Calculated properties

BEEF-vdW on rescaled rev-vdW-DF2 geometries run on outward hopping of P at the Al termination of Al3Ta(110), areal density 1.4 P nm⁻², outward hop from the lowest-energy site between 2.15 and 5 Å deep to the lowest-energy on-surface site (remark: not checked against measurements; metastable, as a structure with a displaced host atom lies over 1 eV lower; the saddle leads to a state with a displaced host atom; not the effective barrier, as the route passes a lower minimum that would trap the atom) finished: transition-state energy relative to the initial state, excluding zero-point energy = 0.30 eV